| Crystal | Space group | Case | Functional | Result |
|---|---|---|---|---|
| HfPbO2S | Pmm2 | under 12 GPa | PBEsol | longest center-to-vertex distance in the O coordination polyhedron 2.005 Å; volume change -7.699 % |
| RuCa2O4 | Cmce | uniaxial strain ∥ [010]: +1.5% | PBEsol | longest center-to-vertex distance in the O coordination polyhedron 2.247 Å; mean lateral strain ε_lat -0.532 % |
| Zn2Mg5O7 | C2/m | under biaxial strain of +3% in the (100) plane | PBE | longest center-to-vertex distance in the O coordination polyhedron 2.223 Å; ε⊥ (normal to the (100) plane) -1.613 % |
| ZrO2 | Pca21 | - | PBE | longest center-to-vertex distance in the O coordination polyhedron 2.298 Å |
| Pb2Se2VO8Cl | P21 | at 4 GPa | r2SCAN | longest center-to-vertex distance in the O coordination polyhedron 1.962 Å; volume change -6.614 % |
| RuTiO4 | Cmmm | under biaxial strain of -3% in the (100) plane | PBE | longest center-to-vertex distance in the O coordination polyhedron 2.002 Å; ε⊥ (normal to the (100) plane) 1.027 % |
| Al3As2PO12 | C2 | uniaxial strain ∥ [001]: -0.8% | PBE | longest center-to-vertex distance in the O coordination polyhedron 1.769 Å; mean lateral strain ε_lat 0.195 % |
| TaScO4 | Cmc2_1 | - | PBE | longest center-to-vertex distance in the O coordination polyhedron 2.228 Å |